DFT results

Compound & Symmetry & Case & Theory & Density of states within about 0.4 eV of the Fermi energy [states/eV per atom] \\
\hline
Zr3Au2In & P4/mmm & neutral Zr vacancy (next to 4 Au, 4 In and 4 Zr), 24-atom cell & hybrid DFT (HSE06) & 0.773 \\